Calculated properties

Calculations on Mo2Ru3Ni3 (P-6m2) with r2SCAN-L yield a calculated band gap of 0.00 eV.